Calculated properties

| formula | space group | case | functional | result |
|---|---|---|---|---|
| MgSc4Ag5 | P4/mmm | Hf substituting for Sc (site 2 of 2), 1 in 16 | r2SCAN+D3(BJ) | density of states within about 0.4 eV of the Fermi level 0.759 states/eV per atom |
| Sc12ZrAl3 | P4/mmm | neutral Al vacancy (V_Al) (site 2 of 2), simulation box of 32 atoms | r2SCAN | density of states within about 0.4 eV of the Fermi level 1.391 states/eV per atom |
| Mn2ZrCSi | Cmcm | Fe substituting for Mn, 1 in 12 | rev-vdW-DF2 | density of states within about 0.4 eV of the Fermi level 0.727 states/eV per atom; spin polarisation near the Fermi level -6.11 %; net spin moment of the cell 9.999 μB; largest spin moment on one atom 1.033 μB |
| MgLa2Au3Ga4 | P-4m2 | neutral Ga vacancy (V_Ga) (site 3 of 3), simulation box of 30 atoms | HSE06 | density of states within about 0.4 eV of the Fermi level 0.418 states/eV per atom |
| TiNi4Au | F-43m | neutral Au vacancy (V_Au), simulation box of 24 atoms | LDA | density of states within about 0.4 eV of the Fermi level 0.874 states/eV per atom |
| SrPtZn | P4/nmm | - | r2SCAN+SOC | density of states within about 0.4 eV of the Fermi level 0.336 states/eV per atom |
| LaIr4Se8 | R-3m | - | mBEEF | density of states within about 0.4 eV of the Fermi level 0.462 states/eV per atom |
| Hf3S2Te4 | P3m1 | substitutional As impurity at the Te site (As_Te) (site 1 of 4), 1 in every 16 substituted | r2SCAN+SOC | density of states within about 0.4 eV of the Fermi level 0.157 states/eV per atom |